Ni5Ge [Cmme, No. 67], (110) face, film thickness 4.0 Å; DFT (r2SCAN); calculated band gap 0.00 eV
NbNiAl2 [I-4m2], Cd substituting for Al (site 2 of 2), 10% Cd; MS1; average DOS within approximately ±0.4 eV of the Fermi level 0.718 states/eV per atom
gamma-H4NBr [P4/nmm, No. 129], 2D sheet, 1-layer-thick film; mBEEF; effective mass of electrons 0.56 m_e
MnRb2Br4 [I4/mmm, No. 139], Ba at the Rb position (BaRb), on 1 of 8 sublattice sites; AM05 (remark: doubtful); total magnetic moment per cell 0.026 Bohr magnetons; maximum site-projected spin moment 4.136 Bohr magnetons